Calculated properties

When $\mathrm{S_{O}}$ (site 1 of 14) in lanthanum disilicate (La$_2$Si$_2$O$_7$) [P1, triclinic] (1 in 28) is calculated with SevenNet-l3i5+D3(BJ) (machine-learned potential), the substitution energy E$_{sub}$ is 3.25 eV.

When $\mathrm{Cl_{Se}}$ in Pd$_3$Se$_4$ [I4$_1$/amd, tetragonal] (1 in 16) is calculated with HSE, the substitution energy E$_{sub}$ is 0.22 eV.